First-principles data

Task: estimate the DFT-r2SCAN result for Y on Al's site next to interstitial O in alpha-Al2O3 in R-3c (charge 0, C1 symmetry, local vibrational mode: the highest of 2, mainly a stretch of O-O).
Answer: share of the mode's kinetic energy (on the defect's O) 0.54, share of the mode's kinetic energy (on an O 1.42 Å from the defect's O) 0.41, share of the mode's kinetic energy (on an Al 1.72 Å from the defect's O) 0.04 and angle of the motion from the c axis (for the defect's O) 83 degrees

Q: What does detailed balance with unit sticking on r2SCAN+rVV10//rev-vdW-DF2 give for NO_ads on rhodium (100) (remark: the same calculation in rev-vdW-DF2 missed its lab check on binding energies)?
A: The log10 of the desorption rate constant in s⁻¹ (200 °C) is -13.0, the log10 of the desorption rate constant in s⁻¹ (300 °C) is -7.9 and the log10 of the desorption rate constant in s⁻¹ (400 °C) is -4.3.